Calculated properties

Ru (P6_3/mmc), F-O pair (F off-centre on a vacant Ru site and interstitial O), 96-site supercell, F–O distance 3.36 Å, no shared host neighbors, F coordinated by 3 Ru and O by 4 Ru / r²SCAN / shortest O-Ru distance: 1.89 Å